Computed values

formula & space group & case & theory & result \\
\hline
AgCdInSe3 & Cm & (010) surface, 4.3 Å film & PBEsol+D3(BJ) & electron affinity 3.82 eV \\
ZrCr6P4 & P-6m2 & - & PBEsol+SOC & near-Fermi-level density of states (DOS, window half-width ≈ 0.4 eV) 1.099 states/eV per atom \\